Calculated properties

Calculations on InF3 (R-3c) with r²SCAN+rVV10 yield a CBM effective mass of 0.50 m0.